Calculated properties

Task: estimate the LDA result for MgPbSSe (space group R3m).
Answer: calculated direct gap Eg,dir 0.994 eV

Task: estimate the HSE06 result for PbSSeZn (space group P6_3mc) (at the lattice parameters of HgZnSSe).
Answer: calculated direct gap Eg,dir 1.202 eV

Task: estimate the LDA result for Ga6O12SSr4 (space group I-43m) (at the lattice parameters of Sr4Al6O12S).
Answer: calculated direct gap Eg,dir 2.708 eV

Q: What does HSE06 give for F6LiTiTl (space group P312) ((0001)-plane biaxial strain: -1.5%)?
A: The calculated direct gap Eg,dir is 5.227 eV, the strain-induced change in total energy is 1.967 meV per atom and the average in-plane stress (tensile positive) is -0.842 GPa.

Q: What does HSE06+D3(BJ) give for C8H6N2O2Se4 (space group P-1)?
A: The calculated direct gap Eg,dir is 1.335 eV and the hole effective mass mh* harmonically averaged over directions is 0.522 m₀.

Q: What does DD-r²SCANH+SOC give for Au2PRbSe4 (space group I222) ((001)-plane biaxial strain: +1.5%)?
A: The calculated direct gap Eg,dir is 2.767 eV.

Task: estimate the r²SCAN result for Br5CuLi4 (space group R3m) (uniaxially strained by +2% along [11-20]).
Answer: calculated direct gap Eg,dir 2.014 eV

Task: estimate the HSE06+D3 result for α-CF4 (at 1.5 GPa).
Answer: calculated direct gap Eg,dir 12.24 eV